Computed values

Crystal, Space group, System, Functional, Remark, Segregation energy at the site closest to the fault plane (negative = bound) [eV]
Ru, P63/mmc, P on Ru's site at the I2 stacking fault on (0001), r2SCAN, not checked against measurements, -0.423